a regular In-O bond near the interface of amorphous HfO2 on amorphous In3GaZn2O8, 2.3 Å into the amorphous In3GaZn2O8 from interface 1, total charge 0, reaction: among the atoms of In-O + HF, a step that breaks O-H and forms O-H; r2SCAN+rVV10 (remark: one path at one site in one model; a more direct path may be much lower; not checked against measurements); ΔETS vs. neutral site + HF(g) 0.86 eV